{"formula": "SiO2", "sg": "P6222", "case": "+2.4% biaxial strain in the (10-10) plane", "xc": "rigid-ion Morse (force field)", "ΔE vs. the undeformed cell [meV per atom]": 10.45, "average of the two in-plane principal stresses (tension taken as positive) [GPa]": 4.988}
{"formula": "VTaAs2Br2", "case": "atomically thin sheet, both in-plane lattice constants changed by +0.5%", "xc": "PET-OMat-S (machine-learned potential)", "ΔE vs. the undeformed cell [meV per atom]": 0.355, "mean normal membrane stress (tension positive) [N/m]": 0.346}
{"formula": "BiCuSeO", "sg": "P4/nmm, #129", "case": "(110) in-plane biaxial strain of -2%", "xc": "PBEsol", "ΔE vs. the undeformed cell [meV per atom]": 6.518, "average of the two in-plane principal stresses (tension taken as positive) [GPa]": -3.034}
{"formula": "B1 SrS", "case": "(110) in-plane biaxial strain of +1.2%", "xc": "PBE", "ΔE vs. the undeformed cell [meV per atom]": 2.283, "average of the two in-plane principal stresses (tension taken as positive) [GPa]": 1.156}
{"formula": "Fe-Co-Mn compound Fe3Co2Mn", "sg": "P-3m1, #164", "case": "ε_biax = +2% in the (10-10) plane, all other strains zero", "xc": "MEAM (force field)", "ΔE vs. the undeformed cell [meV per atom]": 12.73, "average of the two in-plane principal stresses (tension taken as positive) [GPa]": 8.258}
{"formula": "bismuth niobium selenide BiNbSe4", "case": "atomically thin sheet, uniaxially strained in-plane by +0.75%, normal to a shortest lattice vector", "xc": "PBE", "ΔE vs. the undeformed cell [meV per atom]": 0.454, "σ_2D (uniaxial, tensile positive) [N/m]": 0.436}
{"formula": "orthorhombic BaTiO3", "case": "(001) in-plane biaxial strain of +2.4%", "xc": "LDA", "ΔE vs. the undeformed cell [meV per atom]": 16.03, "average of the two in-plane principal stresses (tension taken as positive) [GPa]": 8.300}
{"formula": "Ti-Ta-Co compound TiTaCo6", "sg": "P4/mmm, #123", "case": "+2% [100] uniaxial strain", "xc": "EAM (force field)", "ΔE vs. the undeformed cell [meV per atom]": 1.622, "uniaxial normal stress (compression negative) [GPa]": 2.106}
{"formula": "β-Ga2O3", "sg": "C2/m, #12", "case": "+1% [010] uniaxial strain", "xc": "PBEsol", "ΔE vs. the undeformed cell [meV per atom]": 0.834, "uniaxial normal stress (compression negative) [GPa]": 2.502}
{"formula": "ordered In0.5Ga0.5P", "sg": "P3m1, #156", "case": "ε_biax = +1.6% in the (0001) plane, all other strains zero", "xc": "PBE+D3", "ΔE vs. the undeformed cell [meV per atom]": 5.940, "average of the two in-plane principal stresses (tension taken as positive) [GPa]": 2.460}
{"formula": "aluminum scandium indium nitride Al2ScInN4", "sg": "P2/m, #10", "case": "ε = +2.4% along [001], all other strain components zero", "xc": "r2SCAN", "ΔE vs. the undeformed cell [meV per atom]": 8.356, "uniaxial normal stress (compression negative) [GPa]": 11.15}
{"formula": "demicheleite-(Cl) (BiSCl)", "case": "+2% [010] uniaxial strain", "xc": "PET-MAD-S 1.6+D3(BJ) (machine-learned potential)", "ΔE vs. the undeformed cell [meV per atom]": 1.691, "uniaxial normal stress (compression negative) [GPa]": 1.069}
{"formula": "ordered ZnTe0.75S0.25", "sg": "Cm, #8", "case": "ε = +3% along [010], all other strain components zero", "xc": "CHGNet 0.3.0 (machine-learned potential)", "ΔE vs. the undeformed cell [meV per atom]": 4.415, "uniaxial normal stress (compression negative) [GPa]": 1.648}
{"formula": "t-Se", "case": "ε_biax = +1% in the (0001) plane, all other strains zero", "xc": "MACE-MPA-0+D3(BJ) (machine-learned potential)", "remark": "doubtful: it relaxed to a cell whose proportions differ from the given one's by over 8%", "ΔE vs. the undeformed cell [meV per atom]": 0.679, "average of the two in-plane principal stresses (tension taken as positive) [GPa]": 0.366}
{"formula": "Sc2InN3", "sg": "P-3m1", "case": "+1% biaxial strain in the (0001) plane", "xc": "PBE", "ΔE vs. the undeformed cell [meV per atom]": 2.901, "average of the two in-plane principal stresses (tension taken as positive) [GPa]": 4.223}
{"formula": "galena (PbS)", "sg": "Fm-3m", "case": "+1.5% biaxial strain in the (001) plane", "xc": "PET-OMat-S (machine-learned potential)", "ΔE vs. the undeformed cell [meV per atom]": 4.612, "average of the two in-plane principal stresses (tension taken as positive) [GPa]": 1.754}
{"formula": "MgZnTe2", "sg": "R3m", "case": "-1.5% uniaxial strain along [11-20], other dimensions held", "xc": "vdW-DF-cx", "ΔE vs. the undeformed cell [meV per atom]": 1.482, "uniaxial normal stress (compression negative) [GPa]": -0.981}
{"formula": "BaHfAl4", "sg": "F-43m", "case": "+2% biaxial strain in the (111) plane, other dimensions held", "xc": "PBE", "remark": "doubtful", "ΔE vs. the undeformed cell [meV per atom]": 7.606}
{"formula": "Ti3AlN", "sg": "Pm-3m", "case": "+2% uniaxial strain along [110]", "xc": "SevenNet-l3i5 (machine-learned potential)", "ΔE vs. the undeformed cell [meV per atom]": 2.930, "uniaxial normal stress (compression negative) [GPa]": 3.292}
{"formula": "perovskite MgGeO3", "sg": "Pnma, #62", "case": "+3% [001] uniaxial strain", "xc": "rigid-ion Morse (force field)", "ΔE vs. the undeformed cell [meV per atom]": 7.748, "uniaxial normal stress (compression negative) [GPa]": 8.667}
{"formula": "14H-SiC", "case": "(10-10) in-plane biaxial strain of +0.5%", "xc": "CHGNet 0.3.0 (machine-learned potential)", "ΔE vs. the undeformed cell [meV per atom]": 0.393, "average of the two in-plane principal stresses (tension taken as positive) [GPa]": 1.251}
{"formula": "strontium lead tin oxide SrPbSn2O6", "sg": "I-42m, #121", "case": "-2% [001] uniaxial strain", "xc": "MACE-MPA-0 (machine-learned potential)", "ΔE vs. the undeformed cell [meV per atom]": 3.528, "uniaxial normal stress (compression negative) [GPa]": -4.174}
{"formula": "ZrMoO5", "sg": "Pm", "case": "-2% biaxial strain in the (010) plane", "xc": "MACE-MPA-0 (machine-learned potential)", "ΔE vs. the undeformed cell [meV per atom]": 11.07, "average of the two in-plane principal stresses (tension taken as positive) [GPa]": -6.335}
{"formula": "Fe-Co-Ni compound Fe2CoNi", "sg": "P4mm, #99", "case": "+0.75% [100] uniaxial strain", "xc": "PBEsol", "remark": "doubtful", "ΔE vs. the undeformed cell [meV per atom]": 0.167}